Computed values

| Crystal | Space group | Method | Remark | E_mix (ref. Ca2NbN3 and Mg2NbN3, both C2/c) [meV per atom] |
|---|---|---|---|---|
| CaMgNbN3 | C2 | MS1 | doubtful: the cell and its end members may not have kept one structure | 79.03 |